Calculated properties

Ga on Si's site next to N on O's site in alpha-quartz SiO2 (space group P3221) (charge -1, spin 1/2, about C1 symmetry, nucleus: O with 2 Si at 1.60 to 1.63 Å, 2.81 Å from the atom with the most spin) was studied in HSE, where its Fermi contact hyperfine coupling a<sub>iso</sub> of ¹⁷O equals 1.41 MHz, its anisotropic ¹⁷O hyperfine coupling constant b (A∥ = a + 2b) equals -1.16 MHz, its ¹⁷O nuclear quadrupole coupling e²Qq/h equals -5.33 MHz, its asymmetry parameter η equals 0.12, its site spin magnetisation (Voronoi-cell integration) equals 0.005 electrons and its net p-electron spin within the atom's projector augmented-wave sphere equals 0.004 electrons.